1. Pb3SSeTe (#156): r2SCAN (remark: doubtful) hole effective mass m_h* harmonically averaged over directions 0.119 m0
2. Mg3SiGe2N3P3 (P31m): PBEsol hole effective mass m_h* harmonically averaged over directions 0.352 m0, Hill shear modulus 41.42 GPa, Hill-averaged Young's modulus 106.8 GPa, maximum zone-centre phonon frequency ω_max of the modelled cell 895.6 cm^-1, ν_H 0.289, longitudinal wave velocity of the polycrystalline aggregate 6.583 km/s
3. YGaAlN3 (#8): PBEsol (remark: doubtful) hole effective mass m_h* harmonically averaged over directions 2.957 m0
4. Al2PAs (R3m): WC hole effective mass m_h* harmonically averaged over directions 0.274 m0
5. LuGaO3 (#12): PBE+D3(BJ) hole effective mass m_h* harmonically averaged over directions 1.220 m0
6. Zn3CdO4 (#215): PBE (remark: doubtful: the gap is so narrow that the bands may be inverted) hole effective mass m_h* harmonically averaged over directions 0.196 m0
7. Zn3S2Te (#146): GLLB-SC hole effective mass m_h* harmonically averaged over directions 0.380 m0
8. PtAsF (#156): r2SCAN+rVV10 hole effective mass m_h* harmonically averaged over directions 0.402 m0
9. CuTe2Cl (#14): LDA (remark: doubtful) hole effective mass m_h* harmonically averaged over directions 1.379 m0
10. LaYLuScO6 (#146): PBEsol hole effective mass m_h* harmonically averaged over directions 1.290 m0, ΔH_mix relative to Y2LuScO6 (R3) and La2LuScO6 (R3) -9.024 meV per atom
11. CdZn4Se5 (#8): r2SCAN+rVV10 hole effective mass m_h* harmonically averaged over directions 0.376 m0
12. BiSb3Se2Te4 (#8), sheet, 1 ML: LDA (remark: doubtful) hole effective mass m_h* harmonically averaged over directions 0.221 m0